Relaxed structures from a DFT study of a C vacancy near the interface of Al2O3 on 4H-SiC(0001)

They can include metastable forms and reference structures, such as a clean host or a free molecule. Learned potentials proposed many of the starting structures, and made any amorphous part.

A periodic cell (Al50C74H4O81Si75, charge -2), relaxed in r2SCAN:
284
Lattice="11.0974 0 0 -0.4268 11.0892 0 0.2194 0.2714 24.2736" pbc="T T T"
C 8.194 0.797 0.127
C 10.343 3.079 0.232
C 7.332 3.743 0.222
C 4.299 4.427 0.168
C 6.513 6.65 0.221
C 3.469 7.502 0.211
C 0.462 8.201 0.184
C 5.611 9.624 0.174
C 0.072 0.088 0.285
C 5.189 1.51 0.312
C 8.706 8.907 0.263
C 2.603 10.466 0.274
C 2.223 2.327 0.373
C 1.316 5.229 0.356
C 9.486 5.975 0.436
Si 6.501 0.261 0.813
Si 8.626 2.523 0.812
Si 4.765 6.18 0.763
Si 1.751 7.011 0.812
Si 6.919 8.393 0.801
Si 0.47 1.833 0.897
Si 5.624 3.263 0.851
Si 7.758 5.447 0.92
Si 3.943 9.193 0.887
Si 0.884 9.89 0.879
Si 9.017 10.678 0.864
Si 3.504 1.064 0.98
Si 2.65 4.044 1.002
Si 9.951 7.691 1.011
Si 10.738 4.749 1.079
C 6.483 0.296 2.727
C 8.621 2.532 2.739
C 4.764 6.212 2.689
C 1.841 6.977 2.655
C 6.935 8.428 2.719
C 3.482 1.049 2.819
C 0.501 1.793 2.781
C 5.619 3.264 2.75
C 2.63 4.008 2.833
C 7.764 5.471 2.799
C 3.912 9.197 2.752
C 0.921 9.919 2.755
C 9.031 10.668 2.754
C 10.763 4.754 2.904
C 9.929 7.705 2.856
Si 1.764 0.541 3.423
Si 9.878 1.302 3.407
Si 6.91 2.03 3.376
Si 3.923 2.783 3.439
Si 6.041 4.995 3.396
Si 3.06 5.751 3.412
Si 8.216 7.2 3.43
Si 5.2 7.933 3.355
Si 2.198 8.675 3.4
Si 10.31 9.442 3.436
Si 7.327 10.156 3.383
Si 4.351 10.897 3.41
Si 0.926 3.5 3.483
Si 9.045 4.255 3.46
Si 0.218 6.516 3.488
C 1.761 0.531 5.31
C 9.859 1.309 5.305
C 6.894 2.029 5.284
C 3.913 2.756 5.319
C 0.932 3.427 5.344
C 9.062 4.28 5.343
C 6.025 5 5.292
C 2.978 5.714 5.27
C 8.227 7.211 5.32
C 5.174 7.927 5.261
C 2.123 8.637 5.259
C 10.273 9.508 5.309
C 7.299 10.155 5.282
C 4.313 10.876 5.295
Si 1.133 6.781 5.746
Si 6.444 0.291 5.91
Si 3.465 1.029 5.918
Si 0.481 1.749 5.943
Si 8.601 2.548 5.936
Si 5.615 3.269 5.916
Si 2.615 4.01 5.918
Si 7.756 5.497 5.931
Si 4.673 6.215 5.899
Si 6.891 8.422 5.917
Si 3.828 9.118 5.89
Si 0.91 9.882 5.91
Si 8.993 10.677 5.925
Si 10.849 4.754 6.022
Si 9.992 7.761 6.003
C 6.42 0.282 7.802
C 3.447 1.03 7.809
C 0.461 1.754 7.836
C 8.553 2.509 7.832
C 5.596 3.262 7.811
C 2.592 3.99 7.823
C 7.716 5.485 7.819
C 4.708 6.212 7.802
C 1.655 6.913 7.8
C 6.84 8.428 7.812
C 3.846 9.151 7.798
C 0.883 9.884 7.816
C 8.977 10.655 7.82
C 10.685 4.684 7.911
C 9.81 7.726 7.886
Si 8.113 0.781 8.441
Si 5.155 1.531 8.419
Si 2.172 2.266 8.441
Si 4.297 4.487 8.428
Si 6.421 6.7 8.447
Si 3.369 7.416 8.386
Si 5.551 9.639 8.441
Si 2.579 10.393 8.436
Si 10.703 11.111 8.436
Si 10.262 2.976 8.469
Si 7.296 3.774 8.456
Si 1.297 5.219 8.466
Si 9.422 5.98 8.464
Si 0.444 8.151 8.461
Si 8.536 8.929 8.465
C 8.087 0.773 10.347
C 5.154 1.543 10.301
C 4.304 4.475 10.335
C 9.431 5.992 10.345
C 3.412 7.428 10.326
C 10.699 11.101 10.33
C 2.175 2.267 10.365
C 10.247 2.958 10.362
C 7.303 3.79 10.383
C 1.307 5.187 10.39
C 6.435 6.694 10.351
C 0.455 8.159 10.379
C 8.529 8.938 10.352
C 5.547 9.64 10.364
C 2.582 10.415 10.357
Si 0.456 1.74 10.919
Si 8.528 2.49 10.91
Si 5.6 3.261 10.917
Si 2.601 3.991 10.948
Si 4.722 6.214 10.927
Si 3.837 9.143 10.938
Si 8.966 10.65 10.918
Si 6.374 0.279 10.975
Si 3.466 1.054 10.956
Si 10.671 4.714 10.957
Si 7.76 5.534 11.044
Si 1.723 6.906 10.965
Si 9.828 7.72 10.973
Si 6.835 8.414 11.01
Si 0.88 9.876 10.959
H 0.511 1.672 12.397
H 4.672 6.191 12.425
O 10.573 4.675 12.548
O 6.154 0.319 12.613
O 3.619 1.144 12.645
O 8.402 2.439 12.58
O 5.595 3.19 12.598
O 2.764 4.004 12.639
O 1.822 6.864 12.644
O 9.718 7.901 12.639
O 6.868 8.273 12.617
O 3.708 9.229 12.608
O 0.869 9.71 12.62
O 9.054 10.742 12.559
O 7.983 5.69 12.689
Al 4.225 10.807 13.462
Al 4.006 2.905 13.552
Al 8.091 7.433 13.562
Al 9.542 1.064 13.748
Al 9.33 4.131 13.657
Al 2.013 8.494 13.657
Al 10.138 9.451 13.69
Al 6.887 2.375 13.759
Al 2.546 5.439 13.908
O 10.3 2.639 14.14
O 10.447 11.136 14.435
O 7.942 1.039 14.616
O 5.132 1.97 14.647
O 7.721 3.779 14.61
O 8.674 8.923 14.629
O 2.715 10.146 14.607
O 3.928 4.408 14.728
O 2.878 7.099 14.732
O 0.466 8.788 14.782
Al 1.073 11.043 14.85
O 2.009 1.676 14.88
Al 0.692 2.813 15.039
O 1.26 4.563 14.957
O 9.751 5.244 15.062
O 5.146 10.462 15.137
O 7.608 6.831 15.254
Al 7.933 5.148 15.737
Al 6.674 11.184 15.783
Al 0.136 5.505 15.971
Al 3.821 9.622 16.068
Al 4.73 1.391 16.248
Al 8.137 8.394 16.231
Al 4.432 4.408 16.411
Al 2.838 7.174 16.486
O 10.95 2.413 16.63
O 0.969 6.905 16.623
Al 0.368 8.634 16.604
O 0.584 10.681 16.616
O 6.219 4.396 16.767
O 4.531 8.007 16.834
O 6.387 1.39 16.901
O 2.315 8.893 16.863
O 7.363 10.025 16.906
O 3.469 11.131 17.027
O 4.04 2.79 17.134
O 9.698 8.473 17.158
O 8.873 5.076 17.326
O 3.246 5.546 17.266
Al 0.227 0.956 17.539
O 0.339 4.724 17.636
Al 6.838 2.958 17.698
Al 10.029 3.587 17.748
O 7.283 7.456 17.73
Al 1.917 10.463 17.855
O 8.521 2.636 18.079
Al 5.616 7.781 18.229
O 1.836 1.126 18.357
Al 1.873 5.185 18.414
Al 8.634 6.485 18.371
O 9.652 11.246 18.528
Al 3.274 2.131 18.581
O 0.586 9.07 18.615
Al 7.126 10.318 18.691
O 5.542 9.497 18.881
Al 9.907 9.075 18.989
O 10.62 2.643 19.232
O 2.373 3.574 19.201
Al 9.146 1.476 19.396
O 6.16 3.47 19.365
O 9.831 7.236 19.418
O 2.675 10.052 19.369
O 7.371 0.821 19.547
O 4.604 1.204 19.468
O 5.358 6.468 19.538
O 8.193 9.303 19.615
O 1.701 6.451 19.682
Al 4.307 10.482 19.669
O 8.133 5.514 19.773
Al 1.797 8.425 19.824
Al 6.47 5.127 19.964
Al 1.004 2.851 20.108
Al 5.919 2.058 20.465
O 3.429 8.168 20.54
Al 9.45 6.282 20.929
O 10.224 9.72 20.922
O 1.522 1.377 21.021
Al 4.432 6.935 21.115
O 9.622 1.176 21.191
O 0.673 4.191 21.178
Al 1.51 5.813 21.431
Al 8.541 9.196 21.418
O 4.546 10.351 21.427
Al 11.157 0.278 21.484
O 1.39 9.053 21.514
O 4.427 2.567 21.596
O 3.429 5.488 21.604
O 11.035 6.845 21.729
O 8.318 7.403 21.713
O 7.215 2.349 21.79
O 6.463 5.157 21.794
O 5.795 7.905 21.826
O 9.263 4.693 22.016
Al 3.048 9.359 22.014
O 7.296 10.378 21.962
Al 2.981 1.453 22.123
Al 8.279 0.958 22.397
Al 7.672 3.963 22.538
Al 0.019 8.512 22.546
Al 5.782 9.612 22.49
Al 3.944 4.075 22.625
Al 6.92 6.798 22.577
Al 10.856 4.202 22.751
O 3.611 8.042 23.039
O 2.759 10.965 23.006
O 0.397 0.386 23.13
O 9.398 9.16 23.109
O 2.604 2.828 23.163
O 1.244 5.247 23.203
H 5.385 1.773 23.492
H 9.762 6.295 23.623

A periodic cell (Al50C74H4O81Si75, charge -2), relaxed in r2SCAN:
284
Lattice="11.0974 0 0 -0.4268 11.0892 0 0.2194 0.2714 24.2736" pbc="T T T"
C 8.153 0.798 0.111
C 10.3 3.085 0.227
C 7.285 3.741 0.207
C 4.25 4.437 0.182
C 6.453 6.653 0.219
C 0.416 8.211 0.185
C 8.652 8.925 0.208
C 5.558 9.63 0.165
C 0.038 0.099 0.286
C 5.148 1.515 0.313
C 3.401 7.511 0.268
C 2.564 10.477 0.283
C 2.185 2.34 0.389
C 1.263 5.242 0.387
C 9.426 5.978 0.399
Si 6.462 0.263 0.805
Si 8.581 2.519 0.798
Si 4.708 6.19 0.779
Si 6.869 8.401 0.779
Si 8.98 10.682 0.845
Si 0.43 1.847 0.902
Si 5.58 3.268 0.851
Si 7.703 5.445 0.904
Si 1.672 7.023 0.883
Si 9.873 7.709 0.944
Si 3.901 9.205 0.902
Si 0.85 9.899 0.882
Si 3.466 1.072 0.99
Si 2.604 4.061 1.021
Si 10.671 4.759 1.075
C 6.454 0.291 2.719
C 8.576 2.515 2.722
C 4.699 6.226 2.711
C 9.81 7.752 2.743
C 6.883 8.435 2.692
C 9.007 10.671 2.735
C 3.453 1.062 2.83
C 0.468 1.821 2.79
C 5.576 3.265 2.752
C 7.703 5.46 2.774
C 1.711 6.991 2.774
C 3.877 9.206 2.768
C 0.902 9.932 2.76
C 2.583 4.038 2.861
C 10.675 4.768 2.897
Si 1.731 0.563 3.426
Si 9.848 1.295 3.399
Si 6.873 2.02 3.37
Si 3.882 2.798 3.445
Si 8.967 4.228 3.448
Si 5.991 4.997 3.394
Si 2.989 5.784 3.436
Si 8.147 7.197 3.405
Si 5.173 7.946 3.36
Si 2.174 8.7 3.424
Si 10.284 9.43 3.416
Si 7.311 10.148 3.37
Si 4.331 10.908 3.416
Si 0.863 3.548 3.486
Si -0.043 6.571 3.494
C 1.752 0.576 5.312
C 9.863 1.259 5.296
C 6.861 2 5.277
C 3.871 2.789 5.325
C 8.936 4.17 5.321
C 5.979 4.985 5.291
C 2.961 5.782 5.327
C 8.213 7.142 5.262
C 5.201 7.938 5.269
C 2.246 8.74 5.304
C 10.353 9.364 5.27
C 7.328 10.127 5.268
C 4.338 10.91 5.301
C 0.853 3.569 5.358
Si 10.337 7.249 5.777
Si 6.475 0.273 5.905
Si 3.464 1.047 5.923
Si 0.457 1.804 5.939
Si 8.567 2.474 5.928
Si 5.596 3.259 5.917
Si 2.573 4.041 5.944
Si 7.721 5.474 5.904
Si 4.711 6.235 5.924
Si 6.957 8.377 5.894
Si 3.93 9.176 5.921
Si 0.907 9.905 5.912
Si 9.063 10.569 5.896
Si 10.591 4.819 6.021
Si 1.662 7.074 6.019
C 6.469 0.267 7.798
C 3.48 1.027 7.812
C 0.492 1.751 7.829
C 8.586 2.478 7.827
C 5.622 3.248 7.81
C 2.622 3.99 7.834
C 7.758 5.457 7.806
C 4.768 6.207 7.822
C 9.941 7.627 7.786
C 6.912 8.399 7.798
C 3.924 9.156 7.828
C 0.934 9.877 7.816
C 9.039 10.612 7.793
C 10.721 4.672 7.911
C 1.818 6.942 7.911
Si 8.169 0.743 8.426
Si 5.197 1.515 8.418
Si 2.202 2.259 8.443
Si 7.333 3.752 8.447
Si 4.339 4.481 8.437
Si 6.49 6.678 8.446
Si 8.65 8.856 8.384
Si 5.636 9.629 8.449
Si 2.632 10.388 8.446
Si 10.748 11.097 8.424
Si 10.298 2.963 8.466
Si 1.338 5.211 8.476
Si 9.471 5.962 8.457
Si 3.501 7.431 8.482
Si 0.494 8.142 8.462
C 8.139 0.747 10.333
C 5.198 1.527 10.299
C 4.346 4.467 10.342
C 9.474 5.972 10.345
C 6.492 6.672 10.349
C 8.605 8.901 10.3
C 10.748 11.09 10.319
C 2.214 2.259 10.364
C 10.286 2.946 10.36
C 7.343 3.768 10.377
C 1.347 5.186 10.389
C 3.494 7.425 10.391
C 0.509 8.147 10.379
C 5.615 9.629 10.371
C 2.634 10.402 10.366
Si 0.494 1.727 10.916
Si 8.569 2.466 10.898
Si 5.64 3.245 10.915
Si 2.64 3.984 10.947
Si 9.018 10.619 10.892
Si 6.428 0.269 10.976
Si 3.507 1.046 10.954
Si 10.71 4.701 10.958
Si 7.811 5.51 11.041
Si 4.793 6.195 10.962
Si 1.777 6.902 10.974
Si 9.881 7.696 10.964
Si 6.907 8.394 10.985
Si 3.906 9.145 10.968
Si 0.928 9.864 10.958
H 0.547 1.66 12.394
O 10.616 4.656 12.549
H 4.767 6.141 12.457
O 9.084 10.711 12.538
O 6.197 0.338 12.617
O 3.648 1.147 12.642
O 8.429 2.406 12.568
O 5.625 3.182 12.597
O 2.789 4.003 12.638
O 9.759 7.882 12.631
O 6.936 8.256 12.591
O 3.77 9.249 12.629
O 0.906 9.699 12.618
O 8.034 5.652 12.692
O 1.852 6.854 12.652
Al 4.033 2.908 13.547
Al 4.258 10.827 13.471
Al 9.345 4.131 13.644
Al 8.135 7.41 13.556
Al 9.556 1.052 13.729
Al 6.911 2.348 13.744
Al 2.023 8.489 13.671
Al 10.155 9.438 13.68
Al 2.556 5.432 13.914
O 10.312 2.628 14.133
O 10.46 11.125 14.419
O 7.962 1.021 14.613
O 5.136 1.95 14.642
O 7.735 3.758 14.603
O 8.697 8.903 14.622
O 2.719 10.142 14.608
O 3.941 4.402 14.731
O 2.886 7.092 14.74
O 0.473 8.774 14.778
Al 1.081 11.038 14.846
O 2.014 1.669 14.886
Al 0.696 2.806 15.04
O 1.271 4.555 14.96
O 9.76 5.236 15.054
O 5.155 10.456 15.136
O 7.617 6.816 15.241
Al 7.939 5.133 15.727
Al 6.678 11.183 15.781
Al 0.14 5.497 15.969
Al 3.821 9.618 16.062
Al 4.726 1.389 16.248
Al 8.136 8.383 16.219
Al 4.432 4.406 16.417
Al 2.837 7.171 16.492
O 10.948 2.408 16.63
O 0.969 6.898 16.626
Al 0.363 8.626 16.602
O 0.577 10.672 16.607
O 6.219 4.388 16.764
O 4.529 8.006 16.827
O 6.385 1.385 16.897
O 2.312 8.889 16.858
O 7.356 10.014 16.897
O 3.469 11.125 17.023
O 4.036 2.786 17.137
O 9.691 8.46 17.153
O 8.875 5.074 17.319
O 3.245 5.542 17.273
Al 0.222 0.946 17.531
O 0.335 4.718 17.633
Al 6.832 2.951 17.698
Al 10.025 3.583 17.747
O 7.274 7.448 17.714
Al 1.913 10.455 17.845
O 8.514 2.638 18.075
Al 5.615 7.785 18.216
O 1.83 1.112 18.352
Al 1.863 5.185 18.416
Al 8.63 6.487 18.359
O 9.64 11.247 18.517
Al 3.256 2.129 18.58
O 0.572 9.068 18.606
Al 7.108 10.322 18.677
O 5.526 9.495 18.881
Al 9.892 9.085 18.984
O 10.606 2.648 19.239
O 2.356 3.571 19.202
Al 9.134 1.474 19.391
O 6.14 3.472 19.359
O 9.812 7.243 19.42
O 2.674 10.025 19.351
O 7.36 0.82 19.534
O 4.584 1.203 19.471
O 5.338 6.471 19.523
O 8.167 9.297 19.594
O 1.678 6.449 19.682
Al 4.292 10.482 19.671
O 8.113 5.521 19.761
Al 1.77 8.433 19.828
Al 6.454 5.129 19.95
Al 0.985 2.861 20.119
Al 5.881 2.071 20.469
O 3.374 8.148 20.587
Al 9.417 6.293 20.927
O 10.194 9.735 20.884
O 1.502 1.382 21.019
Al 4.406 6.912 21.086
O 9.598 1.173 21.191
O 0.661 4.198 21.194
Al 1.49 5.825 21.44
Al 8.511 9.204 21.391
O 4.505 10.338 21.428
Al 11.136 0.276 21.484
O 1.351 9.099 21.509
O 4.391 2.572 21.602
O 3.404 5.48 21.601
O 11.01 6.858 21.725
O 8.272 7.411 21.71
O 7.183 2.35 21.78
O 6.434 5.159 21.781
O 5.727 7.897 21.842
O 7.255 10.375 21.943
O 9.235 4.697 22.005
Al 3.011 9.349 22.042
Al 2.945 1.456 22.138
Al 8.244 0.955 22.383
Al 7.642 3.965 22.526
Al -0.002 8.521 22.54
Al 5.746 9.614 22.485
Al 3.909 4.078 22.637
Al 6.873 6.8 22.576
Al 10.828 4.217 22.755
O 2.744 10.972 23.019
O 0.4 0.409 23.129
O 3.509 8.036 23.101
O 9.372 9.202 23.061
O 2.574 2.835 23.179
O 1.212 5.276 23.224
H 5.342 1.776 23.493
H 9.695 6.266 23.586

A periodic cell (Al50C74H4O81Si75, charge -1, net moment 1 μB), relaxed in r2SCAN:
284
Lattice="11.0974 0 0 -0.4268 11.0892 0 0.2194 0.2714 24.2736" pbc="T T T"
C 8.164 0.816 0.121
C 7.301 3.753 0.215
C 4.268 4.441 0.176
C 6.473 6.661 0.219
C 0.426 8.215 0.199
C 8.663 8.932 0.229
C 5.565 9.64 0.171
C 0.046 0.109 0.291
C 5.158 1.524 0.313
C 10.319 3.111 0.266
C 3.417 7.516 0.272
C 2.572 10.481 0.283
C 2.198 2.343 0.384
C 1.284 5.249 0.394
C 9.451 5.988 0.432
Si 6.47 0.276 0.805
Si 8.597 2.54 0.812
Si 5.595 3.274 0.848
Si 4.728 6.193 0.768
Si 6.875 8.412 0.776
Si 8.986 10.697 0.847
Si 0.445 1.855 0.906
Si 7.722 5.455 0.906
Si 1.689 7.025 0.883
Si 3.906 9.21 0.903
Si 0.857 9.905 0.882
Si 3.476 1.076 0.985
Si 2.625 4.06 1.013
Si 9.892 7.719 0.969
Si 10.705 4.784 1.115
C 6.456 0.305 2.724
C 8.596 2.546 2.742
C 4.726 6.222 2.7
C 6.877 8.451 2.693
C 9.002 10.694 2.742
C 3.461 1.056 2.827
C 0.483 1.821 2.793
C 5.595 3.269 2.751
C 7.725 5.476 2.785
C 1.736 6.979 2.774
C 9.828 7.76 2.788
C 3.871 9.205 2.776
C 0.899 9.93 2.768
C 2.611 4.023 2.852
C 10.725 4.807 2.963
Si 1.743 0.556 3.425
Si 9.86 1.318 3.401
Si 6.892 2.035 3.374
Si 3.907 2.784 3.441
Si 6.015 4.994 3.392
Si 3.034 5.758 3.419
Si 8.129 7.219 3.381
Si 5.165 7.945 3.354
Si 2.164 8.679 3.421
Si 10.271 9.463 3.398
Si 7.302 10.167 3.369
Si 4.331 10.904 3.415
Si 0.904 3.534 3.497
Si 9.01 4.265 3.47
Si 0.012 6.622 3.586
C 1.758 0.512 5.312
C 9.873 1.289 5.299
C 6.901 2.021 5.282
C 3.92 2.734 5.322
C 9.073 4.277 5.348
C 6.042 4.97 5.29
C 3.1 5.675 5.301
C 8.096 7.203 5.266
C 5.157 7.927 5.264
C 2.129 8.585 5.309
C 10.278 9.42 5.28
C 7.3 10.15 5.27
C 4.314 10.865 5.301
C 0.939 3.471 5.358
Si 9.862 7.602 5.779
Si 6.455 0.286 5.909
Si 3.468 1.009 5.926
Si 0.485 1.758 5.944
Si 8.615 2.537 5.935
Si 5.626 3.248 5.921
Si 2.646 3.966 5.941
Si 7.751 5.475 5.921
Si 4.768 6.201 5.922
Si 1.677 6.725 5.926
Si 6.858 8.43 5.905
Si 3.855 9.119 5.918
Si 0.891 9.857 5.921
Si 9.008 10.641 5.909
Si 10.869 4.837 6.037
C 9.892 7.657 7.741
C 6.451 0.273 7.797
C 3.472 1.015 7.813
C 0.49 1.744 7.831
C 8.586 2.497 7.826
C 5.625 3.246 7.813
C 2.632 3.973 7.834
C 7.75 5.468 7.809
C 4.762 6.199 7.817
C 1.769 6.904 7.839
C 6.877 8.413 7.798
C 3.89 9.144 7.815
C 0.912 9.869 7.811
C 9.014 10.634 7.795
C 10.736 4.685 7.904
Si 8.148 0.763 8.432
Si 5.184 1.516 8.425
Si 4.34 4.472 8.444
Si 9.462 5.959 8.439
Si 3.466 7.418 8.446
Si 0.483 8.134 8.426
Si 8.601 8.893 8.399
Si 5.601 9.636 8.45
Si 2.612 10.381 8.446
Si 10.732 11.099 8.43
Si 2.202 2.247 8.452
Si 10.296 2.967 8.46
Si 7.328 3.758 8.456
Si 1.345 5.192 8.489
Si 6.472 6.685 8.453
C 8.124 0.755 10.334
C 5.185 1.528 10.302
C 10.28 2.95 10.35
C 4.339 4.464 10.345
C 9.466 5.98 10.321
C 6.476 6.678 10.346
C 0.49 8.133 10.338
C 8.585 8.908 10.296
C 10.734 11.088 10.317
C 2.207 2.254 10.368
C 7.334 3.774 10.379
C 1.346 5.176 10.391
C 3.466 7.417 10.357
C 5.591 9.629 10.363
C 2.617 10.397 10.358
Si 0.485 1.727 10.916
Si 8.561 2.473 10.904
Si 5.633 3.244 10.924
Si 0.911 9.853 10.942
Si 9.003 10.627 10.897
Si 6.412 0.268 10.978
Si 3.496 1.04 10.961
Si 2.636 3.977 10.957
Si 10.701 4.702 10.95
Si 7.8 5.519 11.037
Si 4.773 6.197 10.951
Si 1.761 6.895 10.968
Si 9.866 7.699 10.955
Si 6.886 8.399 10.986
Si 3.883 9.137 10.956
H 0.528 1.661 12.392
H 4.739 6.169 12.445
O 10.595 4.664 12.538
O 9.074 10.716 12.537
O 6.184 0.318 12.612
O 3.642 1.134 12.644
O 8.428 2.413 12.569
O 5.618 3.178 12.602
O 2.785 3.996 12.643
O 1.841 6.857 12.639
O 9.752 7.886 12.615
O 6.926 8.271 12.59
O 3.753 9.231 12.616
O 0.889 9.666 12.594
O 8.021 5.675 12.678
Al 4.252 10.806 13.47
Al 4.023 2.898 13.563
Al 8.126 7.419 13.555
Al 9.56 1.05 13.734
Al 9.351 4.126 13.657
Al 2.014 8.481 13.668
Al 10.168 9.434 13.678
Al 6.91 2.36 13.758
Al 2.557 5.426 13.923
O 10.319 2.628 14.133
O 10.481 11.127 14.399
O 7.962 1.024 14.611
O 5.143 1.953 14.649
O 7.739 3.769 14.6
O 8.704 8.905 14.616
O 2.716 10.142 14.597
O 3.939 4.4 14.734
O 2.881 7.088 14.734
O 0.472 8.762 14.774
O 2.03 1.688 14.882
Al 1.095 11.059 14.859
Al 0.701 2.813 15.047
O 1.267 4.56 14.96
O 9.761 5.241 15.054
O 5.156 10.447 15.129
O 7.616 6.822 15.238
Al 7.938 5.141 15.732
Al 6.677 11.181 15.778
Al 0.139 5.503 15.975
Al 3.823 9.618 16.062
Al 8.143 8.387 16.218
Al 4.73 1.395 16.256
Al 4.437 4.409 16.421
Al 2.839 7.171 16.49
O 10.954 2.407 16.633
O 0.974 6.899 16.632
Al 0.368 8.626 16.6
O 0.582 10.681 16.607
O 6.227 4.39 16.761
O 4.531 8.007 16.826
O 6.391 1.383 16.899
O 2.312 8.892 16.85
O 7.363 10.017 16.896
O 3.471 11.126 17.018
O 4.042 2.791 17.144
O 9.698 8.465 17.153
O 8.88 5.077 17.322
O 3.249 5.545 17.273
Al 0.229 0.951 17.544
O 0.339 4.718 17.634
Al 6.84 2.952 17.697
O 7.284 7.451 17.716
Al 10.03 3.585 17.751
Al 1.918 10.455 17.847
O 8.522 2.636 18.078
Al 5.622 7.787 18.211
O 1.839 1.112 18.358
Al 1.867 5.188 18.417
Al 8.64 6.491 18.363
O 9.649 11.246 18.529
Al 3.261 2.135 18.588
O 0.578 9.077 18.61
Al 7.115 10.325 18.678
O 5.535 9.496 18.882
Al 9.898 9.089 18.983
O 10.614 2.649 19.243
O 2.359 3.575 19.21
O 2.685 10.02 19.349
Al 9.141 1.478 19.397
O 6.152 3.473 19.36
O 9.821 7.25 19.425
O 7.363 0.824 19.544
O 4.591 1.204 19.472
O 5.351 6.472 19.522
O 8.176 9.307 19.603
O 1.683 6.45 19.687
Al 4.3 10.484 19.669
O 8.128 5.522 19.769
Al 1.776 8.434 19.83
Al 6.468 5.13 19.95
Al 0.99 2.866 20.129
Al 5.9 2.067 20.463
O 3.378 8.146 20.595
Al 9.429 6.298 20.93
O 10.202 9.732 20.909
O 1.51 1.383 21.025
Al 4.418 6.911 21.077
O 9.607 1.177 21.197
O 0.667 4.199 21.212
Al 1.502 5.827 21.442
Al 8.518 9.209 21.399
O 4.511 10.342 21.429
Al 11.147 0.28 21.488
O 1.359 9.103 21.515
O 4.407 2.571 21.602
O 3.414 5.482 21.603
O 11.019 6.859 21.736
O 8.284 7.417 21.715
O 7.195 2.357 21.788
O 6.443 5.163 21.784
O 5.732 7.9 21.848
O 9.245 4.707 22.025
Al 3.02 9.348 22.04
O 7.265 10.381 21.959
Al 2.961 1.456 22.132
Al 8.253 0.963 22.386
Al 7.652 3.971 22.529
Al 0.001 8.527 22.539
Al 5.751 9.619 22.485
Al 3.926 4.077 22.628
Al 6.885 6.804 22.572
Al 10.838 4.234 22.775
O 2.75 10.973 23.025
O 0.398 0.417 23.137
O 3.517 8.044 23.109
O 9.377 9.197 23.085
O 2.587 2.835 23.177
O 1.224 5.282 23.237
H 5.352 1.785 23.493
H 9.741 6.276 23.619
